Compound; Space group; System; Theory; Remark; Harmonic mean of the directional hole effective masses [m_0]
Mg3SeTe2; I-4m2; -; PBEsol; doubtful; 0.430
YScGa4N6; No. 8; -0.8% equibiaxial strain in (100); r2SCAN; doubtful; 2.529
GaAlSb2; No. 156; -; PBEsol; -; 0.084
Ba2ZrTiO6; P4/mmm; at 2 GPa; r2SCAN; doubtful; 1.189